DFT results

hybrid DFT (HSE06) predicts that the (010) facet of Mg2Zn2S3Te in Cm (6.0-Å-thick slab) has an EA of 2.96 eV. PBEsol+D3(BJ) predicts that the (11-20) facet of CaZn2Bi2 in P-3m1 (9.1-Å-thick slab) has an EA of 3.28 eV. DFT (r2SCAN) gives the (001) surface of Sr3SeTe2 in Immm (20.6 Å film) an EA of 2.71 eV. rev-vdW-DF2 gives a freestanding sheet of WMoS3Se in P2/m (1-layer-thick film) (remark: doubtful) an EA of 3.97 eV. DFT-PBEsol predicts that the (010) facet of MgTl2Cl4 in C2/m (9.5-Å-thick slab) has an EA of 3.06 eV. DFT (r2SCAN) predicts that the (100) facet of CaAgAsO4 in I-4 (11.1-Å-thick slab) has an EA of 3.75 eV. WC predicts that the (101) facet of Ba3Lu2O6 in I4/mmm (12.6-Å-thick slab) has an EA of 1.03 eV. hybrid DFT (HSE06) predicts that the (10-10) facet of silver(I) fluoride (AgF) in P63/mmc (10.6-Å-thick slab) (remark: doubtful) has an EA of 5.00 eV. DFT (r2SCAN) gives the (111) facet of Cs2PoI6 in Fm-3m (20.3-Å-thick slab) an EA of 4.13 eV. DFT-PBEsol gives the (11-20) facet of CaLa2ZrO6 in R-3 (8.9-Å-thick slab) an EA of 1.92 eV. DFT (LDA) gives the (010) surface of Rb2Au2SeTe in Amm2 (7.0 Å film) (remark: doubtful: the cells may differ in a second way, such as a distortion that only some of them made, so their differences needn't come from the stated change) an EA of 3.04 eV. hybrid DFT (HSE06) predicts that the (100) facet of mercury sulfide (HgS) in Pmmn (8.4-Å-thick slab) has an EA of 4.58 eV. vdW-DF3-opt1 predicts that the (11-20) surface of Be2HgZnTe4 in P3m1 (10.4 Å film) has an EA of 3.83 eV. MS-PBEl gives the (001) facet of Cs2MgCl4 in I4/mmm (8.4-Å-thick slab) an EA of 0.60 eV. r2SCAN+D3(BJ)-ATM predicts that the (010) surface of Mg2CdO3 in Cc (5.0 Å film) has an EA of 3.24 eV. DFT-PBEsol predicts that the (010) facet of RbHg2InTe4 in I222 (8.8-Å-thick slab) has an EA of 3.65 eV.